Calculated properties

At the r2SCAN meta-GGA level, an O atom (of a hydroxyl; neighbours Ga at 1.89 Å (which has 5 O), Ga at 1.89 Å (4 O); H at 1.001 Å; 1.0 Å from the defect) at interstitial H (charge -1; as a hydroxyl; nearest metals Ga at 2.4 Å, Ga at 2.5 Å, Ga at 2.5 Å, Ga at 2.6 Å and Zn at 2.6 Å) in a-Ga-Zn-O (cation ratio Ga:Zn = 5:1) (remark: such values missed their lab check; a learned potential made the glass; metals trap two of the electrons; includes a lasting rearrangement of the glass) shows a ¹⁷O C_Q of 7.08 MHz and an electric field gradient asymmetry parameter of 0.26.
At the HSE06 hybrid DFT level, an ordinary near-interface As–As bond in Al$_{2}$O$_{3}$/In$_{0.5}$Ga$_{0.5}$As(001) (As-terminated substrate) (interface 2: In$_{0.5}$Ga$_{0.5}$As(001)/Al$_{2}$O$_{3}$, lower In$_{0.5}$Ga$_{0.5}$As face, As termination, 1.2 Å into In$_{0.5}$Ga$_{0.5}$As) (remark: one site in one model; one charge is only metastable; a lower state of another sort isn't counted; includes a wider rearrangement of the stack; this method missed its lab check) shows an E$_{t}$ − E$_{v}$ (+1/0), In$_{0.5}$Ga$_{0.5}$As of -0.22 eV.
According to LAK on r²SCAN geometries, a Zn atom (bonded to 4 O; 3.93 Å from the defect) at interstitial H (charge -1; as a hydroxyl; nearest metals Zn at 2.4 Å, Zn at 2.5 Å, Zn at 2.5 Å, Zn at 2.6 Å and Ga at 2.8 Å) in amorphous Ga-Zn oxide (Ga:Zn = 1:5) (remark: such values missed their lab check; a learned potential made the glass; metals trap two of the electrons, and in HSE06 such forms are almost never as stable as charge +1; includes a lasting rearrangement of the glass) has a ⁶⁷Zn NMR quadrupolar coupling parameter C_Q of -13.8 MHz.
At the LAK on r²SCAN geometries level, an O atom (bonded to 4 Zn; 3.85 Å from the defect) at two interstitial H from a split H2 (charge 0; as one H on metal and a hydroxyl; the metals nearest to either H are Zn at 1.6 Å, Zn at 2.4 Å, Zn at 2.4 Å, Zn at 2.5 Å and In at 2.6 Å) in a-In-Zn-O (cation ratio In:Zn = 1:2) (remark: such values missed their lab check; a learned potential made the glass) shows a ¹⁷O C_Q of -2.48 MHz.